DFT results

Q: What does r2SCAN+rVV10 shifted to the HSE06 gap give for C21H44LiN3Si2 (P1)?
A: The zero-frequency electronic refractive index is 1.60, the electronic dielectric constant is 2.55, the n at 589 nm is 1.61, the birefringence in the long-wavelength limit is 0.010, the birefringence at 589 nm is 0.010 and the Abbe's number is 55.

Task: estimate the r2SCAN+rVV10 shifted to the HSE06 gap result for C20H8S2 (P21/c).
Answer: zero-frequency electronic refractive index 2.23, electronic dielectric constant 4.99, n at 589 nm 2.58, birefringence in the long-wavelength limit 0.454, birefringence at 589 nm 0.385 and absorption threshold for vertical transitions at α = 1 μm⁻¹ 2.44 eV

Task: estimate the r2SCAN+rVV10 shifted to the HSE06 gap result for MoO2ICl (Cc).
Answer: zero-frequency electronic refractive index 3.27, electronic dielectric constant 10.7, n at 589 nm 2.09, birefringence in the long-wavelength limit 1.687, birefringence at 589 nm 1.742 and absorption threshold for vertical transitions at α = 1 μm⁻¹ 1.22 eV

Task: estimate the r2SCAN shifted to the HSE06 gap result for CsCuF3 (I4/mcm).
Answer: zero-frequency electronic refractive index 1.60, electronic dielectric constant 2.56, n at 589 nm 1.62, birefringence in the long-wavelength limit 0.108, birefringence at 589 nm 0.127 and Abbe's number 36

Q: What does r2SCAN+rVV10 shifted to the HSE06 gap give for OsRb2Br4F2 (C2/m)?
A: The zero-frequency electronic refractive index is 1.83, the electronic dielectric constant is 3.34, the n at 589 nm is 1.89, the birefringence in the long-wavelength limit is 0.190, the birefringence at 589 nm is 0.236 and the absorption threshold for vertical transitions at α = 1 μm⁻¹ is 3.11 eV.

Q: What does r2SCAN+U+rVV10 shifted to the HSE06 gap give for CoTl3Br5 (I4/mcm)?
A: The zero-frequency electronic refractive index is 2.15, the electronic dielectric constant is 4.64, the n at 589 nm is 2.25, the birefringence in the long-wavelength limit is 0.039, the birefringence at 589 nm is 0.047 and the Abbe's number is 17.

Task: estimate the r2SCAN shifted to the HSE06 gap result for Cu2LuCeO2S2 (P4mm).
Answer: zero-frequency electronic refractive index 2.48, electronic dielectric constant 6.14, n at 589 nm 2.62, birefringence in the long-wavelength limit 0.110, birefringence at 589 nm 0.144 and absorption threshold for vertical transitions at α = 1 μm⁻¹ 2.34 eV

Q: What does r2SCAN shifted to the HSE06 gap give for KScSiS4 (P21)?
A: The zero-frequency electronic refractive index is 2.21, the electronic dielectric constant is 4.87, the n at 589 nm is 2.31, the birefringence in the long-wavelength limit is 0.126, the birefringence at 589 nm is 0.156 and the Abbe's number is 16.

Q: What does r2SCAN shifted to the HSE06 gap give for B8O (Cm)?
A: The zero-frequency electronic refractive index is 2.49, the electronic dielectric constant is 6.22, the n at 589 nm is 2.58, the birefringence in the long-wavelength limit is 0.011, the birefringence at 589 nm is 0.014 and the Abbe's number is 25.

Q: What does r2SCAN shifted to the HSE06 gap give for Sc3Am(BO3)4 (C2)?
A: The zero-frequency electronic refractive index is 1.77, the electronic dielectric constant is 3.14, the n at 589 nm is 1.79, the birefringence in the long-wavelength limit is 0.062, the birefringence at 589 nm is 0.065 and the Abbe's number is 56.

Task: estimate the r2SCAN+rVV10 shifted to the HSE06 gap result for Ba2TeSe (Pmmn).
Answer: zero-frequency electronic refractive index 2.27, electronic dielectric constant 5.16, n at 589 nm 2.45, birefringence in the long-wavelength limit 0.002, birefringence at 589 nm 0.006 and absorption threshold for vertical transitions at α = 1 μm⁻¹ 2.70 eV

Q: What does r2SCAN shifted to the HSE06 gap give for ScAgSi2O6 (C2/c)?
A: The zero-frequency electronic refractive index is 1.78, the electronic dielectric constant is 3.17, the n at 589 nm is 1.80, the birefringence in the long-wavelength limit is 0.030, the birefringence at 589 nm is 0.032 and the Abbe's number is 53.

Task: estimate the r2SCAN shifted to the HSE06 gap result for CsRb2Pb2F7 (C2/m).
Answer: zero-frequency electronic refractive index 1.61, electronic dielectric constant 2.60, n at 589 nm 1.64, birefringence in the long-wavelength limit 0.007, birefringence at 589 nm 0.006 and Abbe's number 30

Task: estimate the r2SCAN+rVV10 shifted to the HSE06 gap result for BiK2Rb4As (P-6m2).
Answer: zero-frequency electronic refractive index 2.70, electronic dielectric constant 7.31, n at 589 nm 2.41, birefringence in the long-wavelength limit 0.192, birefringence at 589 nm 0.284 and absorption threshold for vertical transitions at α = 1 μm⁻¹ 0.69 eV

Task: estimate the r2SCAN+rVV10 shifted to the HSE06 gap result for TmOI (P4/nmm).
Answer: zero-frequency electronic refractive index 2.14, electronic dielectric constant 4.57, n at 589 nm 2.20, birefringence in the long-wavelength limit 0.129, birefringence at 589 nm 0.146 and Abbe's number 27

Q: What does r2SCAN shifted to the HSE06 gap give for InVO4 (Cmcm)?
A: The zero-frequency electronic refractive index is 2.00, the electronic dielectric constant is 4.00, the n at 589 nm is 2.05, the birefringence in the long-wavelength limit is 0.089, the birefringence at 589 nm is 0.090 and the Abbe's number is 27.

Q: What does r2SCAN+U shifted to the HSE06 gap give for VGa2NiO6 (C2/c)?
A: The zero-frequency electronic refractive index is 2.04, the electronic dielectric constant is 4.18, the n at 589 nm is 2.11, the birefringence in the long-wavelength limit is 0.238, the birefringence at 589 nm is 0.282 and the Abbe's number is 21.

Task: estimate the r2SCAN+rVV10 shifted to the HSE06 gap result for BaCs2I2Cl2 (I4/mmm).
Answer: zero-frequency electronic refractive index 1.69, electronic dielectric constant 2.87, n at 589 nm 1.73, birefringence in the long-wavelength limit 0.038, birefringence at 589 nm 0.044 and Abbe's number 29

Task: estimate the r2SCAN shifted to the HSE06 gap result for Gd2Si4CN6 (P21/c).
Answer: zero-frequency electronic refractive index 2.25, electronic dielectric constant 5.06, n at 589 nm 2.31, birefringence in the long-wavelength limit 0.028, birefringence at 589 nm 0.031 and Abbe's number 30

Q: What does r2SCAN+rVV10 shifted to the HSE06 gap give for C3H9ClOPdS (P21/c)?
A: The zero-frequency electronic refractive index is 1.83, the electronic dielectric constant is 3.34, the n at 589 nm is 1.87, the birefringence in the long-wavelength limit is 0.155, the birefringence at 589 nm is 0.184 and the Abbe's number is 24.

Q: What does r2SCAN shifted to the HSE06 gap give for Ca2ZrSnO6 (R3)?
A: The zero-frequency electronic refractive index is 1.92, the electronic dielectric constant is 3.68, the n at 589 nm is 1.95, the birefringence in the long-wavelength limit is 0.028, the birefringence at 589 nm is 0.030 and the Abbe's number is 42.

Task: estimate the r2SCAN shifted to the HSE06 gap result for AlMgYS4 (Imma).
Answer: zero-frequency electronic refractive index 2.28, electronic dielectric constant 5.22, n at 589 nm 2.40, birefringence in the long-wavelength limit 0.018, birefringence at 589 nm 0.017 and absorption threshold for vertical transitions at α = 1 μm⁻¹ 3.16 eV

Q: What does r2SCAN shifted to the HSE06 gap give for YbPdF6 (R-3)?
A: The zero-frequency electronic refractive index is 1.78, the electronic dielectric constant is 3.18, the n at 589 nm is 1.98, the birefringence in the long-wavelength limit is 0.273, the birefringence at 589 nm is 0.625 and the absorption threshold for vertical transitions at α = 1 μm⁻¹ is 2.58 eV.

Q: What does r2SCAN shifted to the HSE06 gap give for PtLa2SrO6 (P21/c)?
A: The zero-frequency electronic refractive index is 2.13, the electronic dielectric constant is 4.52, the n at 589 nm is 2.18, the birefringence in the long-wavelength limit is 0.049, the birefringence at 589 nm is 0.052 and the Abbe's number is 30.

Q: What does r2SCAN+U shifted to the HSE06 gap give for VAsO2Br (P21/m)?
A: The zero-frequency electronic refractive index is 2.09, the electronic dielectric constant is 4.36, the n at 589 nm is 2.14, the birefringence in the long-wavelength limit is 0.103, the birefringence at 589 nm is 0.109 and the Abbe's number is 27.

Task: estimate the r2SCAN+rVV10 shifted to the HSE06 gap result for TiK2Br2Cl4 (I4/mmm).
Answer: zero-frequency electronic refractive index 1.95, electronic dielectric constant 3.82, n at 589 nm 2.07, birefringence in the long-wavelength limit 0.055, birefringence at 589 nm 0.080 and Abbe's number 8.8

Task: estimate the r2SCAN+rVV10 shifted to the HSE06 gap result for PuMgCsSe3 (Cmcm).
Answer: zero-frequency electronic refractive index 2.09, electronic dielectric constant 4.38, n at 589 nm 2.17, birefringence in the long-wavelength limit 0.144, birefringence at 589 nm 0.178 and Abbe's number 19

Task: estimate the r2SCAN+U shifted to the HSE06 gap result for UNa2RbCl6 (R3).
Answer: zero-frequency electronic refractive index 1.65, electronic dielectric constant 2.74, n at 589 nm 1.69, birefringence in the long-wavelength limit 0.004, birefringence at 589 nm 0.005 and Abbe's number 24

Task: estimate the r2SCAN+rVV10 shifted to the HSE06 gap result for C16H12FNO3 (P-1).
Answer: zero-frequency electronic refractive index 1.78, electronic dielectric constant 3.16, n at 589 nm 1.83, birefringence in the long-wavelength limit 0.218, birefringence at 589 nm 0.249 and Abbe's number 20

Q: What does r2SCAN shifted to the HSE06 gap give for AmI2·2H2O (C2/c)?
A: The zero-frequency electronic refractive index is 1.96, the electronic dielectric constant is 3.82, the n at 589 nm is 2.03, the birefringence in the long-wavelength limit is 0.149, the birefringence at 589 nm is 0.176 and the absorption threshold for vertical transitions at α = 1 μm⁻¹ is 3.15 eV.

Task: estimate the r2SCAN+rVV10 shifted to the HSE06 gap result for Al2KRbCl8 (R-3).
Answer: zero-frequency electronic refractive index 1.60, electronic dielectric constant 2.57, n at 589 nm 1.62, birefringence in the long-wavelength limit 0.002, birefringence at 589 nm 0.002 and Abbe's number 53

Q: What does r2SCAN+U shifted to the HSE06 gap give for Li4MnCr3O8 (C2/m)?
A: The zero-frequency electronic refractive index is 2.04, the electronic dielectric constant is 4.14, the n at 589 nm is 2.09, the birefringence in the long-wavelength limit is 0.189, the birefringence at 589 nm is 0.211 and the Abbe's number is 25.